DFT results

compound & system & theory & mag. moment on the SiH (atomic spheres, 117.46 fs) [μB] & mag. moment on the SiH (atomic spheres, 156.97 fs) [μB] & mag. moment on the SiH (atomic spheres, 212.06 fs) [μB] \\
\hline
Si(111), with one H on each top Si atom & recoil ejection of SiH from the surface, kick 50° from the outward normal at a random open azimuth to the group SiH as a whole, which has 3 Si-Si bonds to the surface and whose Si lies 1.50 Å below the highest atom, 1.15 nm² cell at 0 K, one trajectory after a recoil of 10.3 eV & r²SCAN molecular dynamics & 0.20 & 0.28 & 0.28 \\